Calculated properties

According to r²SCAN on HSE06 geometries, a complex of F replacing O and Zr replacing La (F$_\text{O}$–Zr$_\text{La}$) in A-lanthanum oxide (charge +1, spin 1/2, on the O site with 6 La at a mean 2.73 Å, about C1 symmetry, nucleus: La with 7 O at 2.34 to 2.78 Å, 6.39 Å from the atom with the most spin) (remark: hardly checked against measurements for such a metal; the isotropic part lacks core polarization) has a ¹³⁹La Fermi contact hyperfine coupling of 12.6 MHz and a lanthanum-139 axial hyperfine parameter b (with A∥ = a + 2b) of -0.28 MHz.